1. Sc3Rh2 (P4/mmm): r²SCAN product of resistivity and electron mean free path along the least favourable axis 30.2 ×10⁻¹⁶ Ω m², current spin polarisation P 28 %
2. CrFe₂Pt₈ (C2/m): r²SCAN product of resistivity and electron mean free path along the least favourable axis 18.5 ×10⁻¹⁶ Ω m², current spin polarisation P 14 %
3. VRuIr2 (Ama2): r²SCAN product of resistivity and electron mean free path along the least favourable axis 11.6 ×10⁻¹⁶ Ω m²
4. ScZrTi (Cmcm): r²SCAN product of resistivity and electron mean free path along the least favourable axis 74.3 ×10⁻¹⁶ Ω m²
5. Zr₂BiP (R3m): r²SCAN product of resistivity and electron mean free path along the least favourable axis 165 ×10⁻¹⁶ Ω m²
6. Mo₂AsP (Imm2): r²SCAN product of resistivity and electron mean free path along the least favourable axis 14.3 ×10⁻¹⁶ Ω m²
7. HfTa₅Ru₆ (Cmmm): r²SCAN product of resistivity and electron mean free path along the least favourable axis 15.2 ×10⁻¹⁶ Ω m²
8. Sc₅Zr₄Ag (P4/mmm): r²SCAN product of resistivity and electron mean free path along the least favourable axis 28.8 ×10⁻¹⁶ Ω m², current spin polarisation P -5 %
9. Y₄Pd₁₅In (P4/mmm): r²SCAN product of resistivity and electron mean free path along the least favourable axis 27.7 ×10⁻¹⁶ Ω m²
10. Zr₆Sn₂Si (P6̄2m): r²SCAN product of resistivity and electron mean free path along the least favourable axis 80.9 ×10⁻¹⁶ Ω m²
11. PuNiGa (P6̄2m): r²SCAN product of resistivity and electron mean free path along the least favourable axis 71.2 ×10⁻¹⁶ Ω m²
12. LuPd₂Ge (Pnma): r²SCAN product of resistivity and electron mean free path along the least favourable axis 43.0 ×10⁻¹⁶ Ω m²
13. Ag3CuSb3Se8 (R-3m): r²SCAN product of resistivity and electron mean free path along the least favourable axis 37.4 ×10⁻¹⁶ Ω m², current spin polarisation P 30 %
14. ScCoRh₂C (P4/mmm): r²SCAN product of resistivity and electron mean free path along the least favourable axis 40.5 ×10⁻¹⁶ Ω m²
15. Li₂Tm₃Ge₃ (Cmcm): r²SCAN product of resistivity and electron mean free path along the least favourable axis 106 ×10⁻¹⁶ Ω m², current spin polarisation P 37 %
16. Ni3Pt4Zn (I4/mmm): r²SCAN product of resistivity and electron mean free path along the least favourable axis 12.5 ×10⁻¹⁶ Ω m², current spin polarisation P 43 %